First-principles data

Ti12AlIn3N4 (Im-3m) | PBE | atomic volume 15 Å³ per atom